{"compound": "rutile-structured SnO2(110) after surface fluorination to 9.3 F/nm²", "system": "reaction Sn* + 4 F* + HI(g) → Sn vacancy + SnF3I(g) + HF(g) at a top Sn atom (originally bonded to 5 O and 1 F), surface area of 1.29 nm² per cell", "method": "RPBE//r2SCAN+rVV10", "remark": "r2SCAN+rVV10 missed its lab check on which materials etch; sensitive to the slab's thickness", "overall ΔE per removed atom [eV]": 1.94}
{"compound": "monoclinic zirconium(IV) oxide", "system": "Sr at the Zr position paired with Si at the Zr position (Sr_{Zr}–Si_{Zr}), charge -1, spin 1/2, about C1 symmetry, nucleus: Zr with 7 O at 2.07 to 2.28 Å, 2.17 Å from the atom with the most spin", "method": "PBEsol on HSE06 geometries", "remark": "this charge is never the stable one; the isotropic part is numerically unsure by about 3 MHz; the isotropic part lacks core polarization", "⁹¹Zr Fermi contact term A_iso [MHz]": 6.60}
{"compound": "a-In–Ga–Zn–O with cation ratio In:Ga:Zn = 2:1:2", "system": "In atom (with a share of the trapped electrons; neighbours O at 2.08, 2.15, 2.32, 2.33 and 2.47 Å; nearest metal In at 3.04 Å; 1.84 Å from the defect) at an O vacancy with one H 2.3 Å away (charge -1; as H on metal; the missing O was bonded to 2 In and 1 Zn; the metals nearest to the vacant site are In at 1.6 Å, In at 1.8 Å, Zn at 2.3 Å, Zn at 2.8 Å and Zn at 3.3 Å)", "method": "r2SCAN meta-GGA", "remark": "not checked against measurements; a learned potential made the glass; metals trap two of the electrons, and in HSE06 such forms are almost never as stable as charge +1; without the cell's charged background, about 0.2 eV higher per unit of positive charge; with the core hole its sign may differ", "In 1s BE shift (initial state only) vs. mean In BE of the defect-free film [eV]": 0.15, "initial-state indium 1s core-electron binding energy minus that of the same atom without the defect [eV]": 0.01}
{"compound": "amorphous In-Ga-Zn oxide (In:Ga:Zn = 5:1:6)", "system": "O atom (bonded to 2 In and 2 Zn; 3.69 Å from the defect) at an O vacancy with one H 2.5 Å away (charge -1; as H on metal; the missing O was bonded to 3 In; the metals nearest to the vacant site are In at 1.9 Å, In at 2.2 Å, In at 2.4 Å, In at 2.5 Å and Ga at 3.6 Å)", "method": "LAK on r2SCAN geometries", "remark": "such values missed their lab check; a learned potential made the glass; it may ionize in a larger cell; metals trap two of the electrons, and in HSE06 such forms are almost never as stable as charge +1; includes a lasting rearrangement of the glass", "C_Q(¹⁷O) [MHz]": -1.93}
{"compound": "amorphous GaZnO_x (Ga/Zn = 2/1)", "system": "O atom (bonded to 2 Ga and 1 Zn at 1.87 to 2.02 Å) (the lower in coupling of 2 such), sample 8, generated by quenching, no defect introduced", "method": "HSE06 on r2SCAN geometries", "remark": "such values missed their lab check; a learned potential made the glass; the sign means little, as η is near 1", "C_Q(¹⁷O) [MHz]": 3.37}
{"compound": "Al(N(CH3)2)3F* ⟶ Al(N(CH3)2)2F* + N(CH3)2* over Al-terminated D023-ZrAl3(110)", "method": "rev-vdW-DF2", "TS Al···N distance (bond cleavage) [angstrom]": 2.71, "modulus of the imaginary harmonic frequency of the transition structure on a rigid slab [1/cm]": 95, "Q_ads^TS (Bader, net) [e]": -1.61, "ZPE(TS) − ZPE(reactant state) [eV]": -0.06}
{"compound": "K interstitial in a-W4N", "system": "inserted into the largest voids, then relaxed, average over sites", "method": "PBEsol on r2SCAN geometries", "remark": "the same calculation in r2SCAN missed its lab check; a learned potential made the glass; single hops understate the barrier to diffusion", "lowest hopping barrier (single jump) [eV]": 3.34, "solution energy at the transition state of the lowest-barrier hop (bulk K reference) [eV]": 7.63}
{"compound": "oxidation of the Ge–Si bond in Ge(SiH3)(OH)2-SiH3 (a cluster model of SiGe) by aqueous H2O2 in the presence of HCl", "system": "3 further explicit waters, etchant at 1 mol/L, its parts already together, a second alternative to the lowest path found, multistep oxidation", "method": "PBE0-D3(BJ)/SMD//B3LYP-D4", "remark": "this method missed its lab check; ωB97M-V's barriers for Ge and SiGe are far above those from measured etch rates", "Gibbs free energy barrier at 25 °C (largest rise from the reactants or any preceding minimum) [kJ mol⁻¹]": 92.8}
{"compound": "LaLuO3 with the perovskite structure", "system": "(111) film at 0% biaxial strain, space group Pnma, pseudocubic axes a ≤ b ≤ c, single domain at 0 K and fixed strain", "method": "DFT-LDA", "remark": "not checked against measurements", "smallest eigenvalue of the static dielectric tensor": 25.2, "intermediate principal static relative permittivity": 28.0, "ε_static (largest eigenvalue)": 35.7}
{"compound": "the aqueous conversion of [Hf(C6H4NO2)(OH)3(H2O)2] (capped octahedral, singlet, ligand bound by 1 carboxyl O and 1 ring N) to [Hf(C6H4NO2)(OH)3(H2O)] (octahedral, singlet, ligand bound by 1 carboxyl O and 1 ring N)", "system": "balanced by liquid water; ligand, in any protonation state: picolinate", "method": "LC-ωPBE-D3(BJ)/SMD//B3LYP-D4 with no outer waters", "remark": "not checked against measurements", "standard Gibbs energy change (ΔG°, 25 °C) [kJ mol⁻¹]": -24.5}
{"compound": "HfO2(001) (monoclinic, fluorinated, bridging F: 7.6 nm⁻²)", "system": "N atom (bonded to 2 C and Hf, and to Hf of the surface; one of 2 alike) of intact adsorbed Hf(NMe2)4, adsorption density 0.95 nm⁻²", "method": "PBEsol ΔSCF on r2SCAN+rVV10 geometries", "remark": "its lab check passed, but had no case like this; one of several forms of this termination; the surface is metastable, as it has a lower form", "N 1s core ionization energy (relative to the vacuum level of the surface with no adsorbate, calibrated using one experimental peak) [eV]": 403.71}
{"compound": "a-In–Ga–Zn–O with cation ratio In:Ga:Zn = 1:2:1", "system": "O atom (bonded to 1 In, 2 Ga and 1 Zn; 2.91 Å from the defect) at an O vacancy holding one H (charge -1; as H on metal; the missing O was bonded to 1 In and 2 Ga; nearest metals Ga at 1.9 Å, In at 2.0 Å, Ga at 2.5 Å, Zn at 2.7 Å and In at 3.1 Å)", "method": "r2SCAN meta-GGA", "remark": "such values missed their lab check; a learned potential made the glass; metals trap two of the electrons, and in HSE06 such forms are almost never as stable as charge +1; includes a lasting rearrangement of the glass", "C_Q(¹⁷O) [MHz]": -2.29, "ηQ": 0.42}
{"compound": "α-Al2O3", "space_group": "R-3c", "system": "F on O's site next to La on Al's site, in its lowest form at each charge", "method": "HSE06 hybrid DFT", "remark": "it may have changed its form; not checked against measurements", "ΔE_form (-2% biaxial strain, (001) plane, q = -1, EF at VBM) [meV]": 1328}
{"compound": "Be at an Ta site in a-Cu50Ta50", "system": "site average", "method": "r2SCAN meta-GGA", "remark": "not checked against measurements; a learned potential made the glass; only 2 sites gave a value", "substitutional energy with respect to bulk beryllium and bulk tantalum [eV]": 0.57}
{"compound": "α-cristobalite SiO2(101) with 4.9 single silanols per nm²", "system": "etch step (*O)3SiF + HF(g) → (*O)2SiF2 + *OH (HF breaking the Si-O back bond; biaxially strained by -2%), 1.57 nm² cell", "method": "transition-state theory on rev-vdW-DF2//r2SCAN+rVV10", "remark": "r2SCAN+rVV10 missed its lab check on barriers; a lower path may exist", "log10 of the reaction rate per free site in s⁻¹ from the gas phase at 1 Torr and 250 °C": -6.6, "log10 of the reaction rate per free site in s⁻¹ from the gas phase at 1 Torr and 600 °C": -2.9, "log₁₀[k(25 °C)/s⁻¹] for reaction from the adsorbed complex": -13.4, "log₁₀[k(250 °C)/s⁻¹] for reaction from the adsorbed complex": -2.4, "log₁₀[k(600 °C)/s⁻¹] for reaction from the adsorbed complex": 3.5}
{"compound": "layered hexagonal (held flat) GaN with Be on 16.7% of the cation sites and Si on 16.7% of the cation sites", "system": "stress-free, one quasi-random Ga32Be8Si8N48 cell", "method": "DFT-LDA", "remark": "not checked against measurements", "unit-cell edge length a [angstrom]": 3.171, "cell length c [angstrom]": 4.618}
{"compound": "diamond cubic elemental silicon", "system": "interstitial Cr paired with a substitutional In impurity (Cr_{i}–In_{Si}), charge 0, spin 5/2, about C3v symmetry, nucleus: Cr with 9 Si at 2.50 to 2.81 Å and 1 In at 2.64 Å, part of the defect and with the most spin", "method": "HSE06 hybrid DFT", "remark": "not checked against measurements", "⁵³Cr quadrupolar coupling constant CQ [MHz]": 2.50, "quadrupolar asymmetry parameter ηQ": 0.00}
{"compound": "germanium-I", "system": "substitutional N impurity paired with a substitutional Al impurity (N_{Ge}–Al_{Ge}), at the measured lattice, charge -2, Cs symmetry, atom: the defect's N, with 1 Al and 2 Ge as neighbours", "method": "r2SCAN meta-GGA", "remark": "the cell may be too small", "on-site IFC along the stiffest principal axis (rest of the lattice fixed) [eV/Å²]": 18.6, "self-force constant along the middle principal axis with the rest of the lattice frozen [eV/Å²]": 16.7, "smallest eigenvalue of the on-site force-constant matrix with all other atoms held fixed [eV/Å²]": 2.48}
{"compound": "HfN(100) + 14.7 F/nm² (adsorbed on the bare surface)", "system": "removal of one surface atom as NF3(g), surface area of 0.81 nm² per cell", "method": "RPBE//r2SCAN+rVV10", "remark": "not checked against measurements; a rebuilt layer, which a real surface needn't reach; an upper bound; r2SCAN+rVV10's magnetism here may be an artefact", "minimum removal energy over the sites sampled, any ligands coming from the surface [eV]": 12.15}
{"compound": "Si–N bond cleavage by aqueous HF2⁻ in the silicon nitride cluster model Si(NH2)3-NH2", "system": "2 additional explicit water molecules, 1 M etchant, associative mechanism", "method": "LC-ωPBE-D3(BJ)/SMD//B3LYP-D4", "remark": "this method missed its lab check; the change with temperature is unreliable; ωB97M-V's Si-N barriers are far below those from measured etch rates", "log₁₀(k_TST/s⁻¹) per bond (80 °C, [etchant] = 1 M)": 5.1}
{"compound": "(111) face of bare rhodium", "system": "ordered monolayer of the carboxylic acid C13H10O2 (R-COOH → RCOO* + ½ H2, R = biphenyl-4-yl), coverage 4.02 molecules nm⁻², 2 per surface cell", "method": "rev-vdW-DF2", "remark": "this kind of calculation missed its lab check; such changes were mostly too negative", "ΔΦ [eV]": -1.75}
{"compound": "HF2⁻-mediated Ge–O cleavage of Ge(OH)3-OSiH3, a cluster model of oxidized SiGe, in aqueous solution", "system": "4 additional explicit water molecules, 1 M etchant, associative mechanism", "method": "ωB97M-V/SMD//B3LYP-D4", "remark": "this method missed its lab check", "Gibbs free energy of association of the separated reactants into the reactant complex at 25 °C [kJ mol⁻¹]": 8.0, "ΔG‡(TS1) vs. separated reactants (Ge–F formation, 25 °C) [kJ mol⁻¹]": 26.6, "free energy of the adduct intermediate relative to the isolated reactants at 25 °C [kJ mol⁻¹]": 6.6, "G(TS2) − G(separated reactants) for Ge–O bond breaking with H transfer at 25 °C [kJ mol⁻¹]": 35.9, "Gibbs free energy of the product complex relative to the separated reactants at 25 °C [kJ mol⁻¹]": -8.1}
{"compound": "cubic Y2O3", "space_group": "Ia-3", "system": "Ge on Y's site next to Si on Y's site, charge +1, spin 1/2, on the Y site with 6 O at a mean 2.28 Å and the Y site with 6 O at a mean 2.28 Å, about C1 symmetry, nucleus: Ge with 3 O at 1.82 to 1.89 Å, part of the defect and with the most spin", "method": "PBEsol on HSE06 geometries", "remark": "this charge is never the stable one; the isotropic part lacks core polarization", "isotropic ⁷³Ge hyperfine constant [MHz]": -713, "⁷³Ge axial hyperfine parameter b (defined by A∥ = a + 2b) [MHz]": -13.7}
{"compound": "gaseous MoEt", "system": "name: ethylmolybdenum", "method": "binary-encounter-Bethe (BEB) theory on G0W0 levels//ωB97X-D3(BJ)", "remark": "not checked against measurements", "electron-impact ionisation rate coefficient for Maxwellian electrons at kT = 2 eV [m³/s]": 1.4e-15, "electron-impact ionisation rate coefficient for Maxwellian electrons at kT = 3 eV [m³/s]": 7.5e-15, "electron-impact ionisation rate coefficient for Maxwellian electrons at kT = 5 eV [m³/s]": 3.4e-14, "electron-impact ionisation rate coefficient for Maxwellian electrons at kT = 10 eV [m³/s]": 1.3e-13}
{"compound": "Si3N4/Al0.25Ga0.75N (polar faces)", "system": "N atom (bonded to 2 Si at 1.72 to 1.77 Å and 1 Ga at 1.91 Å; 2.9 Å from the defect's centre; 1.1 Å into the amorphous Si3N4 from the interface at the metal face (0001) of Al0.25Ga0.75N) at an N dangling bond (backed by two Si and one Al) with Se in place of the N (charge +1; spin moment 1 μB; 1.4 Å into the amorphous Si3N4 from the interface at the metal face (0001) of Al0.25Ga0.75N) in a stack", "method": "HSE06 hybrid DFT", "remark": "one small model of the interface; its carriers may lie in a trap of the stack's own", "ground-state IAO charge of N [e]": -0.86}
{"compound": "bilayer of GaSe-type GaInS2 (S-In-Ga-S from the bottom) on GaSe in AbbA AccA stacking", "system": "stacking written from the bottom layer up, anion sites capitalized, lattice mismatch fully accommodated by strain", "method": "optB86b-vdW", "remark": "not checked against measurements", "dipole potential step (upper vacuum relative to lower vacuum) [mV]": 258.2}
{"compound": "adsorbed Sb 6-mer on O-modified Ru(0001) (2×2 adlayer, θ = 1/4, hcp threefold sites)", "system": "energetically best arrangement flat on the substrate", "method": "r2SCAN+rVV10", "remark": "the slab's magnetism may be an artefact; the flat form isn't level", "shortest Sb-Sb bond length in the cluster [angstrom]": 2.91, "d_min to surface O [angstrom]": 2.12, "net Bader charge of the cluster [e]": 1.52, "cluster-projected net spin moment, Hirshfeld scheme [μB]": 0.0, "E_adh, frozen free-cluster reference (positive = bound) [eV]": 13.57}
{"compound": "additional C atom in a-Ti35Si22N43", "system": "single supercell, highest saddle of the minimax percolating path, d(Si) = 1.79, 1.94 Å, d(Ti) = 1.94 Å, ZPE-uncorrected", "method": "r2SCAN meta-GGA", "remark": "not checked against measurements; a site's energy may be too low, if the glass itself settled; a most stable site has a host atom moved to another place, and a lower one may have been missed; for H in metallic glasses such barriers are mostly above the measured ones; a learned potential made the glass", "diffusion activation energy [eV]": 2.86}
{"compound": "a Ge dangling bond (backed by three Ge) near the interface of GeO2 on Ge(001)", "system": "0.9 Å into the Ge from interface 1, total charge 0, reaction: Ge• + HCl → Ge-Cl + H", "method": "HISS", "remark": "one path at one site in one model; an end point may not be fully relaxed; may include a change elsewhere in the stack; not checked against measurements", "ΔEIS vs. DB⁰ + HCl(g) [eV]": 0.56, "ETS − E(DB⁰) − E(HCl, gas) [eV]": 2.09, "ΔEFS vs. DB⁰ + HCl(g) [eV]": 1.71, "E(separated products) − E(separated reactants) [eV]": 1.66}
{"compound": "cubic gallium monophosphide", "system": "Sb at the Ga position (Sb_{Ga}), charge -1, spin 1/2, about C3v symmetry, nucleus: P with 3 Ga at 2.32 to 2.35 Å and 1 Sb at 2.59 Å, 2.59 Å from the atom with the most spin, mean of 3 alike", "method": "PBEsol on HSE06 geometries", "remark": "the isotropic part lacks core polarization; in a test radical the isotropic part was over 25% off the all-electron value", "isotropic ³¹P hyperfine coupling constant [MHz]": 4.73, "³¹P dipolar HFC A_dip (A∥ = A_iso + 2A_dip) [MHz]": 15.8}
{"compound": "W segregated at the Σ7 (321)[-111] symmetric tilt grain boundary in fcc Cu", "system": "areal solute density 1/0.96 nm⁻²", "method": "DFT (PBEsol)", "remark": "only its sign in r2SCAN was checked against measurements", "solute-induced change in the work of separation per solute atom in the Rice-Wang model, lowest-energy site on either fracture surface (negative = embrittling) [eV]": 0.07}
{"compound": "gas-phase protonolysis TS for Ti(NH2)I3 + NH3 → Ti(NH2)2I2 + HI", "system": "on the singlet potential energy surface", "method": "ωB97X-D3(BJ)", "r(Ti–I) for the bond being broken [angstrom]": 4.13, "MBO of the breaking Ti–I bond": 0.07, "r(H–N) for the bond being broken [angstrom]": 1.49, "MBO of the breaking H–N bond": 0.23, "length of the developing titanium–nitrogen bond [angstrom]": 1.93, "Ti–N Mayer bond order (forming bond)": 0.97}